formula, space group, case, theory, remark, result
WZnAl₂, I-4m2, -, WC, -, formation energy per atom -0.11 eV/atom
BaLaCu2As2, P-3m1, -, mBEEF, -, calculated bandgap 0.00 eV
Na₄LiI₅, R-3m, -, MACE-MPA-0 (machine-learned potential), -, GH 8.09 GPa; polycrystalline Young's modulus (Hill) 20.70 GPa; stiffness matrix element C11 25.07 GPa; stiffness matrix element C12 11.06 GPa; stiffness matrix element C13 10.33 GPa; stiffness matrix element C33 27.31 GPa
MgPt₂Al, I4/mmm, -, r²SCAN, without LO-TO splitting, maximum zone-center phonon frequency (no LO-TO splitting) 351 cm-1
Zr2MgAl, Cmmm, on the lattice of Zr2ZnAl, GGA-PBEsol, -, electron-phonon coupling strength λ 0.523; mean free path of electrons at 300 K 4.558 nm
WAlSe₄, Cmmm, -, r²SCAN, -, volumetric mass density 6.485 g cm⁻³; average nearest-neighbour interatomic distance 2.480 angstrom; lattice constant a 8.354 angstrom; lattice parameter b 8.931 angstrom; lattice parameter c 3.615 angstrom; average of the 3 shortest interatomic distances from the Se site 2.528 angstrom
MgCd₂Zn₃Te₆, Cm, -, r²SCAN, -, calculated bandgap 1.45 eV
Ga₅As₄P, Imm2, -, GFN1-xTB (tight binding), -, bulk modulus B 59 GPa
BaSbAsO₆, P312, -, WC, doubtful, harmonic mean of the directional hole effective masses 3.313 m_0
CdZn₅S₄Se₂, P3m1, +3.38% [11-20]/[1-100] shear strain, GGA-PBEsol, -, strain energy per atom 2.095 meV atom⁻¹; τ_shear 0.941 GPa
ScHfP₂, R-3m, -, HSE, doubtful: it includes the strain energy of another functional's geometry, formation energy per atom -1.58 eV/atom
VRu2Zn, P4/mmm, -, LDA, doubtful: the differences between the cells may be largely numerical noise or rounding, wavenumber of the lowest-lying optical phonon at the Brillouin zone centre (negative if imaginary) 49.24 cm-1